According to PBEsol, wurtzite Al0.75Sc0.25N with La on 8.33% of the cation sites ((0001) film at -1% biaxial strain, one quasi-random Al32Sc12La4N48 cell) (remark: the same calculation in r2SCAN+rVV10 missed its lab check) has a piezoelectric coupling coefficient kt^2 of 14.1 %.
According to r2SCAN+rVV10, O-doped wurtzite AlN with O on 12.5% of anion sites and charge-compensating vacancies on 4.17% of cation sites (Al46N42O6 supercell, cell shape and volume relaxed to zero stress) (remark: this method missed its lab check) has a piezoelectric coupling coefficient kt^2 of 6.6 %.
At the r2SCAN+rVV10 level, wurtzite-structure AlN with an overall cation-site Sc fraction of 41.7% and the dopants filling adjacent cation layers along c in turn (Al28Sc20N48 supercell, cell shape and volume relaxed to zero stress) (remark: this method missed its lab check) shows a piezoelectric coupling coefficient kt^2 of 10.9 %.
At the r2SCAN level, wurtzite AlN with Mg on 33.3% of the cation sites and Ta on 16.7% of the cation sites (stress-free, one quasi-random Al24Mg16Ta8N48 cell) (remark: the same calculation in r2SCAN+rVV10 missed its lab check; functionals disagree widely) shows a piezoelectric coupling coefficient kt^2 of 31.2 %.
At the HSE06 level, wurtzite AlN with 4.17% Ti on the cation sublattice and 4.17% C on the anion sublattice (unstressed, disorder represented by a single Al46Ti2C2N46 quasirandom cell) (remark: the same calculation in r2SCAN+rVV10 missed its lab check) shows a piezoelectric coupling coefficient kt^2 of 7.2 %.
At the LDA level, Ca and Si co-doped wurtzite Al0.67Sc0.33N (4.17% and 4.17% of cation sites, respectively) (unstressed, disorder represented by a single Al28Sc16Si2Ca2N48 quasirandom cell) (remark: the same calculation in r2SCAN+rVV10 missed its lab check) shows a piezoelectric coupling coefficient kt^2 of 23.3 %.
According to r2SCAN+rVV10, Mg and Hf co-doped wurtzite AlN (16.7% and 16.7% of cation sites, respectively) ((0001)-oriented film at -2% biaxial strain, single Al32Mg8Hf8N48 special quasirandom structure) (remark: this method missed its lab check) has a piezoelectric coupling coefficient kt^2 of 10.2 %.
According to r2SCAN, wurtzite GaN doped with 50% Sc on the cation sites, with the dopants aligned in continuous columns along the c axis (Ga24Sc24N48 supercell, cell shape and volume relaxed to zero stress) (remark: not checked against measurements) has a piezoelectric coupling coefficient kt^2 of 17.3 %.
According to r2SCAN+rVV10, wurtzite AlN with Sr on 12.5% of the cation sites and Zr on 12.5% of the cation sites (stress-free, one quasi-random Al36Sr6Zr6N48 cell) (remark: this method missed its lab check) has a piezoelectric coupling coefficient kt^2 of 6.4 %.
According to PBEsol, wurtzite Al0.67Sc0.33N with Y on 16.7% of the cation sites ((0001) film at -1% biaxial strain, one quasi-random Al24Sc16Y8N48 cell) (remark: the same calculation in r2SCAN+rVV10 missed its lab check) has a piezoelectric coupling coefficient kt^2 of 26.2 %.
According to r2SCAN, wurtzite Al0.75Sc0.25N doped with 16.7% Y on the cation sites ((0001)-oriented film at +3% biaxial strain, single Al28Sc12Y8N48 special quasirandom structure) (remark: the same calculation in r2SCAN+rVV10 missed its lab check) has a piezoelectric coupling coefficient kt^2 of 31.5 %.
According to r2SCAN, Mg and Ta co-doped wurtzite AlN (16.7% and 8.33% of cation sites, respectively) ((0001)-oriented film at +3% biaxial strain, single Al36Mg8Ta4N48 special quasirandom structure) (remark: the same calculation in r2SCAN+rVV10 missed its lab check) has a piezoelectric coupling coefficient kt^2 of 25.5 %.
At the r2SCAN+rVV10 level, wurtzite Al0.75Sc0.25N with Ca on 8.33% of the cation sites and Hf on 8.33% of the cation sites (stress-free, one quasi-random Al28Sc12Hf4Ca4N48 cell) (remark: this method missed its lab check) shows a piezoelectric coupling coefficient kt^2 of 22.3 %.
At the r2SCAN+rVV10 level, wurtzite Al0.67Sc0.33N doped with 8.33% Ga on the cation sites ((0001)-oriented film at -2% biaxial strain, single Al28Sc16Ga4N48 special quasirandom structure) (remark: this method missed its lab check) shows a piezoelectric coupling coefficient kt^2 of 9.9 %.
At the r2SCAN+rVV10 level, wurtzite GaN doped with 8.33% Lu on the cation sites ((0001)-oriented film at -2% biaxial strain, single Ga44Lu4N48 special quasirandom structure) (remark: not checked against measurements) shows a piezoelectric coupling coefficient kt^2 of 1.2 %.
According to LDA, cation-deficient wurtzite GaN with 2.08% of cation sites vacant to compensate Si on 6.25% of cation sites (unstressed, disorder represented by a single Ga44Si3N48 quasirandom cell) (remark: not checked against measurements) has a piezoelectric coupling coefficient kt^2 of 1.8 %.
At the r2SCAN level, Na and Ga co-doped wurtzite ZnO (25% and 25% of cation sites, respectively) (unstressed, disorder represented by a single Zn24Na12Ga12O48 quasirandom cell) (remark: not checked against measurements; the gap is narrow, which makes responses unsure) shows a piezoelectric coupling coefficient kt^2 of 10.2 %.
At the r2SCAN+rVV10 level, wurtzite ZnO with Mg on 66.7% of the cation sites ((0001) film at -1% biaxial strain, one quasi-random Mg32Zn16O48 cell) (remark: not checked against measurements) shows a piezoelectric coupling coefficient kt^2 of 15.1 %.
According to r2SCAN+rVV10, wurtzite Al0.67Sc0.33N doped with 16.7% B on the cation sites ((0001)-oriented film at 0% biaxial strain, single Al24Sc16B8N48 special quasirandom structure) (remark: this method missed its lab check) has a piezoelectric coupling coefficient kt^2 of 17.2 %.
At the PBEsol level, wurtzite AlN with Zn on 8.33% of the cation sites and Zr on 8.33% of the cation sites ((0001) film at +3% biaxial strain, one quasi-random Al40Zn4Zr4N48 cell) (remark: the same calculation in r2SCAN+rVV10 missed its lab check) shows a piezoelectric coupling coefficient kt^2 of 22.0 %.
At the LDA level, Li and Zr co-doped wurtzite GaN (2.08% and 4.17% of cation sites, respectively) (unstressed, disorder represented by a single Ga45Zr2LiN48 quasirandom cell) (remark: not checked against measurements) shows a piezoelectric coupling coefficient kt^2 of 2.6 %.
At the r2SCAN level, wurtzite ZnO doped with 33.3% Mg on the cation sites ((0001)-oriented film at +2% biaxial strain, single Zn32Mg16O48 special quasirandom structure) (remark: not checked against measurements) shows a piezoelectric coupling coefficient kt^2 of 21.4 %.
At the r2SCAN level, cation-deficient wurtzite Al0.75Sc0.25N with 2.08% of cation sites vacant to compensate Si on 6.25% of cation sites ((0001)-oriented film at -1% biaxial strain, single Al32Sc12Si3N48 special quasirandom structure) (remark: the same calculation in r2SCAN+rVV10 missed its lab check) shows a piezoelectric coupling coefficient kt^2 of 11.1 %.
At the r2SCAN+rVV10 level, wurtzite Al0.75Sc0.25N doped with 8.33% In on the cation sites (unstressed, disorder represented by a single Al32Sc12In4N48 quasirandom cell) (remark: this method missed its lab check) shows a piezoelectric coupling coefficient kt^2 of 13.8 %.